Calculated properties

Compound & Space group & Method & Remark & Result \\
\hline
rhombohedral WMoBaK₂O₈ & R3m, No. 160 & optB86b-vdW & doubtful & hole eff. mass (directional harmonic avg.) 4.615 m_e \\
rhombohedral AuNa₄RbP₂ & R3̄m, No. 166 & GGA-PBEsol & doubtful & mean clamped-ion dielectric constant 6.336; direction-averaged n(0) 2.517 \\
spinel cadmium aluminum oxide & Fd3̄m, No. 227 & r²SCAN & - & lattice parameter a 8.376 Å; density 5.208 g/cm³; average nearest-neighbor distance 1.964 Å; distance from aluminum to the closest atom in its first coordination shell 1.940 Å; longest Al–X distance (X = first-shell neighbor) 1.940 Å \\
rhombohedral ordered Hg₀.₅Cd₀.₅Se & R3m, No. 160 & rev-vdW-DF2 & without LO-TO splitting & highest optical phonon frequency at Γ 181 cm^-1 \\